DFT results

V$_6$MnGa (01$\bar{1}$8) (R$\bar{3}$m) / DFT-r2SCAN / WF: 4.60 eV
ordered Ta$_{0.5}$Nb$_{0.5}$Al$_3$ (101) (P4/mmm) / DFT-r2SCAN / WF: 4.40 eV
Zr4PdCd (P4/mmm), (001) surface / DFT-r2SCAN / WF: 3.92 eV
Pd2Se (Pnma), (301) surface / DFT-r2SCAN / WF: 5.09 eV